Al6Re (space group Cmcm), 0.2 at.% excess Al
functional: PBEsol + transition-state theory with r2SCAN vibrations
remark: the same calculation in r2SCAN missed its lab check on diffusion in compounds; a lower path may exist
Arrhenius activation energy at 300 °C of the net-transport (not tracer) diffusivity of Al (along b): 1.78 eV
log10 of the net-transport (not tracer) diffusivity of Al in cm²/s at 100 °C (along b): -26.6
log10 of the net-transport (not tracer) diffusivity of Al in cm²/s at 300 °C (along b): -18.2
log10 of the net-transport (not tracer) diffusivity of Al in cm²/s at 400 °C (along b): -15.9